Relaxed structures from a DFT study of these cases:
- an As dangling bond (backed by one Al, one Ga and one In) with added O near the interface of Al2O3 on As-terminated In0.5Ga0.5As(001)
- an As dangling bond (backed by one Al, one Ga and one In) near the interface of Al2O3 on As-terminated In0.5Ga0.5As(001)

They can include metastable forms and reference structures, such as a clean host or a free molecule. Learned potentials proposed many of the starting structures, and made any amorphous part.

A periodic cell (Al58As56Ga24H3In24O82, net moment 1 μB), relaxed in r2SCAN:
247
Lattice="11.849 0 0 0 11.7451 0 -0.5169 -0.4714 31.2563" pbc="T T T"
As 0.959 0.704 0.247
As 3.698 4.106 0.228
As 7.949 2.015 0.26
As 8.18 7.676 0.281
As 10.676 4.807 0.416
As 0.745 6.412 0.504
As 4.026 9.934 0.628
As 9.627 9.666 0.653
In 11.792 2.72 1.581
Ga 8.505 -0.019 1.742
In 5.732 3.148 1.676
In 5.954 8.531 1.667
In 11.74 8.544 1.847
Ga 2.678 11.676 1.757
Ga 9.082 5.913 1.912
Ga 2.618 5.444 1.976
As 10.088 1.338 3.119
As 4.202 1.41 3.094
As 4.138 7.114 3.097
As 7.477 4.415 3.161
As 1.462 10.088 3.247
As 7.292 10.147 3.264
As 1.315 4.032 3.437
As 10.191 7.303 3.542
Ga 8.736 2.799 4.613
In 11.641 11.588 4.642
In 5.764 5.737 4.67
Ga 2.845 8.615 4.662
In 5.673 11.648 4.671
Ga 2.864 2.715 4.751
Ga 8.701 8.758 4.808
In 11.696 5.648 4.865
As 7.35 1.344 6.102
As 1.445 1.249 6.156
As 4.206 4.237 6.169
As 10.023 4.202 6.222
As 1.494 7.182 6.181
As 7.315 7.228 6.178
As 4.151 10.117 6.152
As 10.102 10.18 6.224
Ga 8.711 -0.091 7.619
In 11.707 2.749 7.622
Ga 2.833 5.706 7.625
Ga 8.673 5.736 7.637
In 11.707 8.65 7.644
Ga 2.782 11.55 7.647
In 5.79 2.776 7.651
In 5.748 8.692 7.67
As 4.166 1.295 9.096
As 10.084 1.324 9.096
As 1.439 4.26 9.072
As 7.335 4.283 9.13
As 4.158 7.175 9.096
As 10.063 7.193 9.093
As 1.435 10.112 9.137
As 7.366 10.18 9.096
Ga 2.802 2.793 10.535
Ga 8.741 2.813 10.539
In 11.646 5.691 10.549
In 5.779 -0.133 10.611
In 11.673 -0.143 10.574
In 5.714 5.729 10.61
Ga 2.793 8.608 10.571
Ga 8.716 8.702 10.566
As 1.405 1.381 12
As 7.385 1.403 12.032
As 1.379 7.157 12.014
As 7.326 7.226 12.019
As 4.204 10.05 12.001
As 4.134 4.227 12.072
As 10.094 4.204 12.058
As 10.091 10.155 12.058
Ga 2.81 -0.16 13.309
Ga 8.676 5.709 13.412
Ga 8.776 -0.023 13.492
Ga 2.683 5.661 13.493
In -0.172 8.645 13.518
In -0.151 2.786 13.613
In 5.812 2.837 13.57
In 5.773 8.642 13.609
As 4.15 1.245 14.793
As 1.439 10.249 14.817
As 4.018 7.113 14.931
As 9.982 7.139 14.88
As 7.429 10.276 14.902
As 7.332 4.423 15.059
As 10.137 1.339 15.153
As 1.397 4.247 15.15
Ga 8.796 8.781 16.322
Ga 2.861 8.858 16.27
In 5.633 -0.202 16.377
Ga 2.793 2.521 16.412
Ga 8.706 2.932 16.471
In 11.535 5.785 16.492
In -0.078 -0.235 16.62
In 5.527 5.723 16.579
As 0.769 7.974 17.503
As 6.591 7.977 17.508
H 8.426 0.331 17.741
As 2.131 0.581 17.784
As 7.321 1.371 17.768
As 4.566 3.524 17.753
As 10.655 9.463 17.933
As 4.671 9.6 17.864
As 9.98 4.521 18.242
H 1.099 7.688 18.955
Al 3.007 3.973 19.429
O 9.615 -0.227 19.73
O 1.404 4.686 19.736
Al -0.168 3.768 19.849
O 6.877 5.914 19.82
O -0.004 1.982 19.947
Al 6.919 7.865 19.903
Al 8.631 5.728 19.971
Al 1.575 1.083 20.07
Al 7.461 1.766 20.195
O 6.944 9.639 20.175
O 4.531 0.378 20.309
O 8.774 7.504 20.394
Al 10.405 1.07 20.489
O 9.132 2.352 20.515
O 3.817 5.187 20.547
Al 8.339 10.689 20.507
O 2.744 2.518 20.62
Al 5.636 10.848 20.623
O 6.094 2.817 20.704
Al 4.493 1.99 20.757
Al 5.472 5.771 20.869
O 7.137 0.187 20.953
Al 2.127 5.867 21.023
O 5.452 7.539 21.076
O 1.146 -0.086 21.277
O 2.635 7.546 21.386
O 11.142 3.887 21.574
O 8.739 4.981 21.602
O 0.382 6.422 21.573
Al 9.852 8.266 21.65
O -0.3 8.927 21.823
O 9.132 9.891 21.871
Al 9.333 3.343 22.008
Al 4.141 8.344 22
O 4.74 10.059 22.007
O 10.506 0.759 22.268
O 6.233 5.153 22.396
Al 1.085 7.888 22.36
Al 0.658 10.433 22.362
O 4.402 2.689 22.489
Al 6.172 3.355 22.457
O 1.977 4.795 22.489
O 7.792 2.578 22.639
Al 0.173 5.022 22.604
Al 2.712 3.24 22.764
Al 7.92 5.922 22.919
O 9.3 7.183 22.981
O 1.946 9.428 23.015
Al 9.739 10.874 23.209
Al 11.415 1.862 23.329
O 1.242 2.445 23.304
Al 4.794 11.003 23.568
O 5.886 0.775 23.732
O 10.099 3.016 23.666
O 4.101 7.733 23.704
O 11.415 10.746 23.812
O 8.48 0.058 24.002
Al 7.467 1.509 24.012
O 3.534 0.533 24.112
O 1.226 7.336 24.057
O 7.091 7.101 24.182
O 6.113 3.167 24.306
O 11.424 5.199 24.287
Al 4.633 1.961 24.438
O 8.304 4.876 24.389
O 6.145 10.049 24.357
O 9.063 9.47 24.513
O 3.228 3.32 24.615
Al 8.801 7.75 24.605
Al 2.58 8.586 24.554
Al 5.403 7.196 24.758
O 3.771 9.982 24.839
Al 9.954 4.307 24.891
O -0.035 1.407 25.005
Al 7.726 10.483 24.955
Al 6.682 4.62 25.128
Al 1.519 2.399 25.207
O 5.13 5.496 25.269
Al 0.805 6.111 25.27
Al -0.134 -0.279 25.395
Al 3.022 -0.285 25.667
O 7.883 1.668 25.815
Al 3.602 4.641 25.809
O 2.458 5.911 25.875
O 1.353 10.753 25.944
O 9.519 7.001 25.966
Al 5.334 9.867 25.97
O 0.962 3.696 26.219
O 2.463 1.317 26.272
O 4.934 1.994 26.266
O 5.374 8.113 26.282
O 2.233 8.451 26.323
O 9.856 3.463 26.439
O 10.311 0.042 26.476
Al 9.52 1.671 26.593
O 7.125 10.276 26.59
Al 6.548 2.316 26.797
O 6.822 4.078 26.772
O 0.274 6.75 26.826
O 4.423 11.115 26.867
Al 10.581 7.556 27.221
O 11.138 9.257 27.269
Al 1.133 9.557 27.345
Al 2.123 6.958 27.442
Al 3.485 2.061 27.54
O 3.486 3.888 27.462
Al 1.119 3.696 27.955
Al 5.234 7.618 28
Al 10.617 10.83 27.987
O 3.847 6.556 28.104
Al 9.705 3.704 28.297
Al 7.683 10.023 28.261
O 9.378 1.932 28.364
Al 6.756 4.809 28.379
O 6.587 6.551 28.426
O 8.369 8.459 28.395
O 0.451 11.138 28.387
O 6.888 2.007 28.463
O 1.831 2.136 28.585
O 1.632 5.38 28.596
Al 4.748 11.224 28.631
O 11.36 4.099 28.69
O 1.76 8.433 28.681
O 9.046 11.112 28.728
O 8.472 4.9 28.772
O 10.349 6.758 28.818
O 4.702 9.135 28.764
O 4.437 1.319 28.883
Al 3.691 4.998 28.96
O 6.532 11.16 29.015
Al 8.437 6.839 29.073
Al 8.008 0.809 29.227
O 5.417 4.053 29.221
O 2.959 11.019 29.155
Al 1.552 0.475 29.337
Al -0.074 5.735 29.341
Al 3.066 9.258 29.539
Al 5.63 2.326 29.74
H 9.495 9.394 30.468
O 3.554 5.215 30.666

A periodic cell (Al58As56Ga24H3In24O82, net moment 1 μB), relaxed in r2SCAN:
247
Lattice="11.849 0 0 0 11.7451 0 -0.5169 -0.4714 31.2563" pbc="T T T"
As 8.017 1.982 0.26
As 8.161 7.687 0.273
As 1.617 1.372 0.359
As 3.547 3.668 0.433
As 10.655 4.792 0.42
As 0.757 6.367 0.502
As 3.522 9.403 0.615
As 9.655 9.63 0.661
In 5.819 8.637 1.538
In 11.675 2.779 1.742
In 5.855 2.963 1.686
Ga 2.868 11.498 1.708
Ga 8.511 11.66 1.744
Ga 9.062 5.919 1.903
In 11.796 8.504 1.859
Ga 2.647 5.422 1.999
As 4.248 1.328 3.129
As 4.199 7.063 3.111
As 10.072 1.253 3.167
As 7.48 4.397 3.168
As 7.248 10.104 3.229
As 1.442 10.129 3.251
As 1.327 4.051 3.497
As 10.195 7.286 3.536
Ga 8.739 2.79 4.626
Ga 2.85 8.587 4.613
In 5.752 5.686 4.7
In 11.65 11.544 4.713
In 5.722 11.612 4.727
Ga 2.872 2.669 4.758
Ga 8.678 8.722 4.784
In 11.691 5.66 4.912
As 7.377 1.33 6.136
As 1.452 1.23 6.187
As 4.205 4.184 6.194
As 10.027 4.186 6.242
As 1.507 7.192 6.19
As 7.315 7.193 6.184
As 4.147 10.081 6.151
As 10.067 10.138 6.237
In 11.713 2.737 7.644
Ga 2.834 5.686 7.625
Ga 8.718 11.627 7.648
In 5.793 2.744 7.68
Ga 8.674 5.718 7.654
In 11.701 8.631 7.657
In 5.747 8.664 7.671
Ga 2.795 11.518 7.658
As 4.17 1.262 9.118
As 10.094 1.303 9.114
As 1.444 4.248 9.087
As 7.338 4.263 9.146
As 4.161 7.15 9.104
As 10.065 7.172 9.111
As 1.435 10.092 9.148
As 7.359 10.154 9.109
Ga 2.807 2.775 10.545
Ga 8.746 2.794 10.551
In 5.716 5.71 10.622
In 11.649 5.673 10.567
Ga 2.794 8.584 10.577
Ga 8.716 8.683 10.578
In -0.166 11.584 10.591
In 5.781 11.583 10.632
As 1.411 1.366 12.013
As 7.388 1.384 12.042
As 1.382 7.139 12.029
As 7.326 7.209 12.03
As 4.201 10.024 12.016
As 4.136 4.21 12.084
As 10.097 4.185 12.072
As 10.094 10.139 12.067
Ga 2.812 -0.178 13.319
Ga 8.678 5.694 13.42
Ga 8.781 -0.037 13.5
Ga 2.687 5.644 13.505
In -0.169 8.632 13.526
In -0.146 2.769 13.624
In 5.815 2.82 13.577
In 5.772 8.62 13.624
As 4.153 1.229 14.801
As 1.439 10.237 14.83
As 4.019 7.093 14.949
As 9.984 7.127 14.885
As 7.432 10.261 14.906
As 7.333 4.409 15.066
As 10.142 1.325 15.162
As 1.402 4.231 15.162
Ga 2.862 8.844 16.279
Ga 8.8 8.77 16.326
In 5.639 -0.215 16.379
Ga 2.795 2.502 16.419
Ga 8.711 2.921 16.473
In 11.539 5.776 16.494
In -0.077 -0.247 16.633
In 5.534 5.705 16.593
As 0.769 7.963 17.512
As 6.593 7.968 17.506
H 8.431 0.321 17.742
As 2.135 0.569 17.796
As 7.326 1.36 17.767
As 4.572 3.495 17.766
As 10.655 9.45 17.942
As 4.674 9.591 17.867
As 9.978 4.518 18.239
H 1.095 7.672 18.963
Al 3.007 3.975 19.422
O 9.62 -0.223 19.729
O 1.405 4.688 19.721
Al -0.168 3.771 19.842
O 6.883 5.915 19.812
O -0.001 1.986 19.946
Al 6.925 7.87 19.897
Al 8.636 5.733 19.967
Al 1.574 1.086 20.075
Al 7.47 1.769 20.189
O 6.95 9.646 20.166
O 4.538 0.391 20.293
O 8.775 7.51 20.392
Al 10.409 1.073 20.489
O 9.139 2.356 20.512
O 3.821 5.194 20.532
Al 8.342 10.695 20.505
O 2.741 2.528 20.642
Al 5.639 10.856 20.609
Al 4.507 2.006 20.731
O 6.111 2.83 20.691
O 7.14 0.193 20.95
Al 5.477 5.774 20.858
Al 2.131 5.876 21.006
O 5.459 7.544 21.063
O 1.139 -0.079 21.281
O 2.641 7.558 21.363
O 0.387 6.431 21.547
O 11.143 3.895 21.566
O 8.743 4.989 21.6
Al 9.851 8.275 21.648
O -0.303 8.936 21.82
O 9.131 9.9 21.873
Al 9.335 3.351 22.003
Al 4.148 8.352 21.979
O 4.743 10.068 21.992
O 10.503 0.762 22.269
Al 1.091 7.898 22.334
Al 6.179 3.363 22.446
O 6.237 5.16 22.387
Al 0.651 10.441 22.365
O 4.418 2.691 22.472
O 1.979 4.796 22.465
O 7.795 2.584 22.634
Al 0.178 5.036 22.586
Al 2.71 3.228 22.707
Al 7.921 5.933 22.912
O 9.301 7.194 22.98
O 1.943 9.437 23.005
Al 9.732 10.881 23.218
Al 11.412 1.873 23.321
O 1.239 2.452 23.283
Al 4.794 11.006 23.558
O 5.89 0.774 23.732
O 10.098 3.026 23.661
O 4.108 7.746 23.682
O 11.413 10.755 23.82
O 8.477 0.072 24.011
Al 7.462 1.523 24.014
O 1.254 7.322 24.015
O 3.533 0.536 24.086
O 7.086 7.119 24.164
O 6.12 3.172 24.3
O 11.423 5.214 24.266
Al 4.631 1.966 24.417
O 8.303 4.889 24.386
O 6.135 10.04 24.354
Al 2.589 8.58 24.529
O 9.055 9.487 24.507
O 3.229 3.33 24.579
Al 8.786 7.767 24.597
Al 5.403 7.212 24.744
O 3.761 9.991 24.827
Al 9.958 4.323 24.88
O -0.035 1.429 24.999
Al 7.711 10.492 24.95
Al 6.681 4.631 25.12
Al 1.521 2.428 25.182
O 5.131 5.508 25.234
Al 0.818 6.122 25.243
Al -0.137 -0.255 25.397
Al 3.019 -0.272 25.648
O 7.879 1.689 25.821
Al 3.601 4.66 25.752
O 2.475 5.941 25.87
O 9.464 7.031 25.98
Al 5.317 9.866 25.97
O 1.343 10.792 25.983
O 2.47 1.339 26.232
O 4.941 1.991 26.247
O 0.974 3.734 26.193
O 5.342 8.106 26.283
O 2.239 8.462 26.291
O 9.859 3.484 26.434
O 10.313 0.069 26.477
Al 9.521 1.694 26.584
O 7.11 10.275 26.584
O 0.247 6.826 26.737
Al 6.542 2.338 26.796
O 6.793 4.105 26.775
O 4.42 11.142 26.845
Al 10.569 7.586 27.195
O 11.13 9.293 27.259
Al 1.129 9.545 27.316
O 3.527 3.905 27.396
Al 2.104 6.973 27.442
Al 3.489 2.083 27.499
Al 1.108 3.748 27.939
Al 5.216 7.627 28.016
Al 10.604 10.855 27.987
O 3.844 6.537 28.216
Al 9.703 3.718 28.294
Al 7.669 10.044 28.256
O 9.36 1.949 28.352
Al 6.767 4.838 28.383
O 6.592 6.578 28.42
O 8.367 8.493 28.413
O 6.879 2.078 28.478
O 1.828 2.165 28.516
O 1.533 5.484 28.488
O 0.403 11.174 28.475
O 1.765 8.468 28.639
Al 4.741 11.255 28.607
O 11.352 4.097 28.706
O 4.708 9.174 28.74
O 9.032 11.135 28.721
O 8.479 4.918 28.77
O 10.352 6.783 28.797
O 4.434 1.376 28.876
Al 3.733 4.894 28.915
O 6.527 11.216 28.984
Al 8.443 6.869 29.076
O 2.964 11.057 29.123
Al 7.992 0.833 29.201
Al 1.579 0.515 29.264
O 5.43 4.133 29.302
Al -0.089 5.755 29.332
Al 3.065 9.294 29.541
Al 5.631 2.359 29.762
O 2.951 4.31 30.311
H 9.495 9.405 30.474

A periodic cell (Al58As56Ga24H3In24O82, net moment 1 μB), relaxed in r2SCAN:
247
Lattice="11.849 0 0 0 11.7451 0 -0.5169 -0.4714 31.2563" pbc="T T T"
As 8.196 7.703 0.271
As 8.452 1.744 0.364
As 1.948 1.774 0.432
As 10.673 4.8 0.446
As 3.557 3.732 0.541
As 0.759 6.396 0.499
As 3.515 9.521 0.573
As 9.758 9.578 0.654
In 6.149 2.726 1.348
In 5.83 8.716 1.483
Ga 3.025 11.646 1.731
In 11.705 2.81 1.797
Ga 8.727 11.56 1.82
Ga 9.081 5.911 1.925
In 0.037 8.537 1.869
Ga 2.582 5.515 2.023
As 7.462 4.334 3.044
As 4.452 1.411 3.103
As 4.233 7.103 3.06
As 7.316 10.089 3.23
As 1.522 10.218 3.22
As 10.203 1.232 3.271
As 1.366 4.089 3.543
As 10.248 7.305 3.518
Ga 8.781 2.811 4.593
In 5.806 5.679 4.613
Ga 2.908 8.643 4.579
Ga 2.985 2.714 4.73
In 5.824 11.632 4.724
Ga 8.729 8.714 4.786
In -0.078 11.552 4.801
In 11.727 5.707 4.943
As 7.453 1.354 6.142
As 7.355 7.173 6.148
As 4.217 10.112 6.131
As 1.576 1.275 6.196
As 4.281 4.229 6.18
As 10.059 4.203 6.229
As 1.568 7.246 6.175
As 10.12 10.138 6.243
Ga 8.782 -0.104 7.65
In -0.08 2.757 7.617
Ga 2.886 5.721 7.606
Ga 8.712 5.728 7.647
In 5.803 8.665 7.639
In 5.851 2.765 7.669
In -0.096 8.648 7.668
Ga 2.879 11.542 7.666
As 4.237 1.288 9.125
As 10.158 1.323 9.107
As 1.492 4.276 9.067
As 7.385 4.279 9.149
As 4.213 7.173 9.094
As 10.107 7.182 9.105
As 1.493 10.118 9.142
As 7.406 10.16 9.092
Ga 2.849 2.797 10.533
Ga 8.795 2.806 10.546
In 5.837 -0.155 10.626
In -0.116 -0.146 10.59
In -0.159 5.683 10.559
In 5.756 5.725 10.618
Ga 2.84 8.602 10.57
Ga 8.759 8.696 10.57
As 1.454 1.388 12.01
As 7.433 1.395 12.038
As 1.421 7.155 12.017
As 7.366 7.224 12.026
As 4.244 10.041 12.011
As 4.172 4.227 12.08
As 10.137 4.199 12.07
As 10.135 10.153 12.061
Ga 2.849 -0.164 13.313
Ga 8.711 5.705 13.417
Ga 8.819 -0.027 13.498
Ga 2.716 5.658 13.499
In -0.134 8.64 13.521
In -0.112 2.781 13.624
In 5.847 2.825 13.57
In 5.807 8.631 13.619
As 4.182 1.239 14.803
As 1.47 10.251 14.822
As 4.047 7.107 14.941
As 10.018 7.134 14.885
As 7.465 10.271 14.903
As 7.359 4.418 15.061
As 10.169 1.339 15.162
As 1.43 4.245 15.163
Ga 8.83 8.778 16.322
Ga 2.885 8.854 16.274
In 5.669 -0.208 16.376
Ga 2.816 2.511 16.419
Ga 8.733 2.933 16.475
In 11.561 5.779 16.504
In -0.055 -0.239 16.624
In 5.551 5.708 16.585
As 0.793 7.971 17.509
As 6.619 7.968 17.495
H 8.451 0.337 17.752
As 2.141 0.583 17.802
As 7.343 1.373 17.767
As 4.586 3.506 17.768
As 10.68 9.46 17.938
As 4.702 9.595 17.862
As 9.987 4.521 18.248
H 1.127 7.69 18.96
Al 3.001 3.955 19.42
O 9.612 -0.241 19.738
O 1.4 4.668 19.73
O 6.884 5.889 19.807
Al -0.182 3.77 19.869
Al 6.928 7.851 19.885
O -0.025 1.984 19.965
Al 8.634 5.712 19.981
Al 1.552 1.085 20.08
Al 7.457 1.759 20.193
O 6.944 9.627 20.164
O 4.523 0.378 20.298
O 8.769 7.492 20.392
Al 10.395 1.054 20.506
O 9.123 2.338 20.547
O 3.816 5.17 20.535
Al 8.33 10.681 20.509
O 2.728 2.514 20.639
Al 5.628 10.841 20.592
O 6.095 2.807 20.715
Al 4.488 1.987 20.754
Al 5.474 5.747 20.848
O 7.125 0.179 20.943
Al 2.126 5.85 21.008
O 5.456 7.521 21.032
O 1.091 -0.071 21.288
O 2.634 7.544 21.316
O 0.381 6.407 21.549
O 11.127 3.901 21.593
O 8.725 4.971 21.618
Al 9.825 8.263 21.654
O -0.326 8.927 21.777
Al 4.147 8.339 21.924
O 9.102 9.886 21.886
Al 9.321 3.338 22.035
O 4.734 10.052 21.977
O 10.475 0.723 22.288
Al 1.08 7.907 22.258
O 6.214 5.141 22.392
Al 0.609 10.434 22.362
O 4.387 2.677 22.486
Al 6.154 3.342 22.467
O 1.986 4.807 22.489
Al 0.179 5.028 22.626
O 7.78 2.58 22.683
Al 2.685 3.224 22.725
Al 7.894 5.905 22.929
O 1.947 9.443 22.934
O 9.268 7.182 22.987
Al 9.694 10.869 23.234
Al 11.402 1.837 23.318
O 1.193 2.486 23.267
Al 4.756 10.995 23.55
O 4.11 7.715 23.625
O 5.849 0.76 23.734
O 10.109 3.012 23.693
O 11.365 10.655 23.837
O 8.444 0.07 24.042
O 1.235 7.374 23.954
O 3.485 0.505 24.113
Al 7.413 1.515 24.053
O 7.053 7.09 24.168
O 6.071 3.152 24.317
O 11.378 5.272 24.306
O 6.099 10.029 24.348
Al 4.589 1.931 24.443
O 8.265 4.867 24.415
Al 2.63 8.554 24.431
O 9.01 9.475 24.516
O 3.177 3.275 24.6
Al 8.746 7.755 24.6
Al 5.372 7.182 24.73
O 3.735 9.965 24.796
O 0.027 1.272 24.915
Al 9.936 4.311 24.907
Al 7.669 10.479 24.954
Al 6.626 4.603 25.144
Al 1.482 2.338 25.18
O 5.052 5.486 25.234
Al 0.688 6.324 25.231
Al -0.19 -0.356 25.432
Al 2.955 -0.358 25.679
Al 3.506 4.636 25.734
O 7.79 1.663 25.874
O 2.262 5.813 25.876
O 9.434 7.054 25.993
Al 5.282 9.83 25.96
O 1.266 10.606 26.038
O 0.833 3.565 26.208
O 2.424 8.289 26.189
O 2.403 1.239 26.259
O 4.893 1.962 26.27
O 5.32 8.068 26.273
O 10.296 0.127 26.501
O 9.782 3.478 26.457
Al 9.433 1.693 26.623
O 7.07 10.209 26.581
O 0.179 7.272 26.656
O 6.729 4.089 26.809
O 4.382 11.092 26.836
Al 6.472 2.314 26.884
Al 0.974 9.051 26.99
Al 10.286 7.798 27.327
O 3.474 3.886 27.369
Al 2.159 6.881 27.438
O 11.057 9.447 27.377
Al 3.414 2.058 27.486
Al 0.998 3.7 27.92
Al 5.137 7.615 28.006
Al 10.592 11.024 28.097
O 3.809 6.46 28.204
Al 7.67 9.998 28.229
Al 9.623 3.703 28.321
O 8.528 8.444 28.278
O 9.247 1.953 28.373
Al 6.703 4.884 28.387
O 1.404 5.483 28.41
O 6.561 6.636 28.44
O 1.82 2.212 28.512
O 1.721 8.406 28.522
O 6.783 2.059 28.59
Al 4.671 11.23 28.602
O 11.275 4.072 28.734
O 4.593 9.146 28.714
O 8.947 11.126 28.699
O 8.411 4.927 28.794
O 10.328 6.754 28.806
O 0.086 -0.122 28.901
O 4.36 1.357 28.862
Al 3.67 4.817 28.915
O 6.464 11.135 28.981
Al 8.428 6.846 29.114
O 2.859 11.085 29.09
Al 1.555 0.628 29.331
Al 7.915 0.781 29.255
O 5.354 4.182 29.279
Al -0.15 5.729 29.353
Al 2.925 9.327 29.452
Al 5.471 2.413 29.787
O 2.841 4.17 30.274
H 9.544 9.449 30.474

A periodic cell (Al58As56Ga24H3In24O82, charge +1), relaxed in r2SCAN:
247
Lattice="11.849 0 0 0 11.7451 0 -0.5169 -0.4714 31.2563" pbc="T T T"
As 7.966 2.013 0.211
As 8.149 7.759 0.246
As 1.99 1.816 0.428
As 10.648 4.862 0.436
As 0.736 6.45 0.502
As 3.586 3.775 0.564
As 3.458 9.52 0.578
As 9.651 9.688 0.632
In 5.771 8.732 1.481
Ga 2.966 11.639 1.729
Ga 8.512 11.694 1.736
In 5.904 2.839 1.764
In 11.724 2.888 1.772
Ga 9.043 5.986 1.897
In 11.789 8.596 1.866
Ga 2.553 5.56 2.04
As 10.088 1.314 3.119
As 7.442 4.462 3.137
As 4.189 7.14 3.079
As 7.237 10.144 3.206
As 1.447 10.254 3.212
As 4.289 1.353 3.255
As 10.188 7.35 3.523
As 1.332 4.136 3.553
Ga 8.741 2.856 4.595
Ga 2.837 8.674 4.587
In 5.731 5.758 4.693
In 11.642 11.613 4.715
Ga 2.873 2.744 4.817
Ga 8.673 8.774 4.779
In 5.783 11.62 4.804
In 11.674 5.75 4.945
As 7.419 1.394 6.142
As 1.446 1.282 6.196
As 10.021 4.231 6.227
As 4.221 4.254 6.21
As 7.312 7.242 6.172
As 1.515 7.276 6.183
As 4.145 10.112 6.159
As 10.066 10.192 6.225
Ga 2.833 5.752 7.63
Ga 8.739 -0.068 7.662
In 5.81 2.791 7.687
In 11.706 2.789 7.655
Ga 8.668 5.761 7.65
In 5.748 8.696 7.686
In 11.7 8.693 7.664
Ga 2.796 11.562 7.666
As 4.181 1.303 9.108
As 10.107 1.344 9.127
As 1.446 4.302 9.079
As 4.166 7.187 9.115
As 10.068 7.212 9.097
As 7.367 10.197 9.102
As 7.348 4.307 9.151
As 1.44 10.138 9.153
Ga 2.812 2.816 10.537
In -0.157 -0.123 10.609
In 5.787 -0.126 10.633
Ga 8.751 2.832 10.56
In 5.721 5.743 10.636
In 11.648 5.716 10.569
Ga 2.797 8.623 10.584
Ga 8.72 8.719 10.576
As 1.427 1.404 12.013
As 7.394 1.415 12.041
As 1.387 7.174 12.027
As 7.337 7.242 12.029
As 4.212 10.056 12.013
As 4.143 4.235 12.083
As 10.107 4.218 12.071
As 10.101 10.164 12.066
Ga 2.823 -0.151 13.319
Ga 8.685 5.721 13.423
Ga 8.786 -0.013 13.5
Ga 2.69 5.671 13.502
In -0.164 8.657 13.536
In -0.137 2.799 13.627
In 5.82 2.842 13.584
In 5.78 8.648 13.626
As 4.164 1.244 14.804
As 1.451 10.261 14.827
As 4.028 7.115 14.941
As 9.995 7.142 14.891
As 7.441 10.283 14.906
As 7.344 4.427 15.064
As 10.152 1.343 15.154
As 1.414 4.255 15.161
Ga 8.81 8.787 16.324
Ga 2.869 8.86 16.279
In 5.649 -0.199 16.388
Ga 2.804 2.522 16.417
Ga 8.723 2.934 16.472
In 11.549 5.787 16.503
In -0.071 -0.23 16.631
In 5.535 5.714 16.586
As 0.778 7.978 17.507
As 6.608 7.969 17.493
H 8.449 0.33 17.737
As 2.139 0.587 17.794
As 7.344 1.369 17.767
As 4.592 3.5 17.754
As 10.665 9.466 17.938
As 4.693 9.594 17.866
As 10.003 4.5 18.239
H 1.111 7.695 18.958
Al 3.021 3.942 19.419
O 9.624 -0.25 19.729
O 1.421 4.654 19.73
O 6.9 5.876 19.796
Al -0.16 3.754 19.864
Al 6.945 7.838 19.88
O -0.001 1.969 19.971
Al 8.65 5.696 19.961
Al 1.577 1.072 20.082
Al 7.479 1.746 20.193
O 6.961 9.614 20.158
O 4.537 0.362 20.294
O 8.789 7.473 20.38
Al 10.417 1.037 20.5
O 9.149 2.322 20.54
O 3.838 5.152 20.538
Al 8.348 10.665 20.503
Al 5.646 10.826 20.587
O 2.752 2.503 20.651
O 6.111 2.794 20.714
Al 4.509 1.969 20.757
Al 5.495 5.732 20.845
O 7.144 0.165 20.942
Al 2.149 5.834 21.009
O 5.48 7.505 21.034
O 1.132 -0.089 21.289
O 2.659 7.526 21.319
O 11.15 3.89 21.588
O 8.748 4.952 21.596
O 0.404 6.393 21.554
Al 9.855 8.24 21.637
O -0.296 8.91 21.78
Al 4.17 8.324 21.922
O 9.13 9.859 21.871
Al 9.353 3.326 22.023
O 4.757 10.037 21.976
O 10.508 0.693 22.281
Al 1.109 7.888 22.265
O 6.243 5.125 22.391
Al 0.649 10.415 22.357
O 4.411 2.652 22.496
Al 6.179 3.328 22.465
O 2.009 4.786 22.489
Al 0.204 5.01 22.624
O 7.805 2.565 22.662
Al 2.703 3.2 22.713
Al 7.929 5.885 22.906
O 1.98 9.423 22.941
O 9.29 7.161 22.974
Al 9.74 10.834 23.212
Al 11.431 1.807 23.317
O 1.22 2.456 23.271
Al 4.784 10.973 23.547
O 4.14 7.705 23.626
O 5.882 0.741 23.723
O 10.137 2.985 23.684
O 11.405 10.636 23.834
O 8.476 0.02 24.007
Al 7.467 1.47 24.003
O 1.273 7.351 23.961
O 3.513 0.48 24.115
O 7.08 7.042 24.188
O 6.097 3.15 24.321
O 11.414 5.247 24.31
O 6.131 9.999 24.342
Al 4.611 1.915 24.414
O 8.309 4.847 24.388
Al 2.663 8.533 24.436
O 9.052 9.434 24.511
O 3.196 3.251 24.602
Al 8.781 7.716 24.598
Al 5.395 7.176 24.735
O 3.77 9.944 24.806
O 0.047 1.255 24.927
Al 9.967 4.289 24.894
Al 7.709 10.44 24.933
Al 6.654 4.636 25.099
Al 1.517 2.313 25.187
O 5.063 5.482 25.223
Al 0.724 6.301 25.236
Al -0.154 -0.383 25.429
Al 2.989 -0.381 25.685
Al 3.54 4.61 25.733
O 7.874 1.667 25.796
O 2.289 5.779 25.899
O 9.459 7.022 25.999
Al 5.322 9.815 25.958
O 1.298 10.574 26.043
O 4.916 1.926 26.239
O 0.878 3.532 26.231
O 2.468 8.253 26.198
O 2.432 1.209 26.28
O 5.362 8.055 26.288
O 10.333 0.094 26.506
O 9.834 3.464 26.454
Al 9.494 1.677 26.593
O 0.201 7.262 26.646
O 7.119 10.207 26.569
Al 6.519 2.327 26.73
O 6.762 4.103 26.765
O 4.419 11.063 26.847
Al 1.008 9.011 26.987
Al 10.321 7.779 27.32
O 3.565 3.862 27.378
O 11.097 9.426 27.407
Al 3.477 2.03 27.484
Al 2.208 6.843 27.456
Al 1.038 3.687 27.937
Al 5.175 7.59 28.018
Al 10.643 11.011 28.106
O 3.864 6.413 28.228
Al 7.714 9.974 28.215
Al 9.673 3.677 28.304
O 8.551 8.419 28.268
O 9.309 1.921 28.362
O 6.847 1.986 28.397
Al 6.761 4.837 28.366
O 1.412 5.47 28.415
O 6.592 6.588 28.449
O 1.895 2.215 28.535
O 1.758 8.373 28.525
Al 4.713 11.188 28.607
O 4.621 9.117 28.742
O 8.993 11.105 28.722
O 11.311 4.038 28.764
O 8.459 4.893 28.785
O 10.347 6.735 28.803
O 0.117 -0.109 28.93
O 4.423 1.322 28.883
Al 3.801 4.758 28.925
O 6.511 11.098 28.976
Al 8.452 6.821 29.097
O 2.895 11.07 29.097
Al 7.948 0.771 29.158
Al 1.605 0.624 29.326
O 5.47 4.073 29.319
Al -0.132 5.714 29.348
Al 2.943 9.31 29.454
Al 5.666 2.281 29.703
O 2.938 4.209 30.303
H 9.509 9.469 30.452
